formula & space group & system & functional & remark & result & measured \\
\hline
LiRuO3 & Pnma & (001) surface, 10.0 Å film & HSEsol & doubtful & calculated electronic band gap 0.41 eV & - \\
(001) MgZnO$_{2}$ surface & I4$_{1}$/amd, #141 & slab thickness = 10.6 Å & SCAN & - & calculated electronic band gap 1.92 eV & Mg0.5Zn0.5O (alloy): band gap 4.5 eV (film) \\
Na$_{2}$Be$_{5}$Zn$_{3}$P$_{6}$ & Cm, #8 & - & MACE-MPA-0 (machine-learned potential) & - & formation energy per atom -0.27 eV per atom & - \\
TiAgIn & C2/m & (001) surface, 9.6 Å film & PBEsol+DMFT & - & calculated electronic band gap 0.00 eV & - \\
cubic potassium bismuthide & - & neutral Bi monovacancy, calculated in a cell of 32 atoms & HSE06 hybrid DFT & - & total spin magnetic moment of the cell 1 Bohr magnetons; largest atomic spin magnetic moment 0.012 Bohr magnetons & - \\
(100) Ag$_{2}$Al surface & C2/c, #15 & slab thickness = 10.6 Å & HSE06 hybrid DFT & - & electronic density of states near the Fermi level (within about 0.2 eV) 0.181 states/eV per atom & - \\
ZrTi$_{3}$Mn$_{2}$ & P4/mmm, #123 & Co atom occupying a Mn lattice site, Co doping level: 12.5% & r2SCAN meta-GGA & - & electronic density of states near the Fermi level (within about 0.4 eV) 0.942 states/eV per atom & - \\
InGa$_{7}$ & I4/mmm, #139 & - & r2SCAN meta-GGA & - & formation energy per atom 0.15 eV per atom & - \\